Simulation summary

Q: What does r2SCAN+rVV10 give for an F atom (bonded to 3 Mo of the surface) of adsorbed atomic F on clean Mo(110) (adsorbate coverage of 0.89 per nm²)?
A: The shortest bond length F-Mo (to the surface) is 2.13 Å, the longest bond length F-Mo (to the surface) is 2.29 Å and the height above the adsorbate-free surface's top heavy atom is 1.5 Å.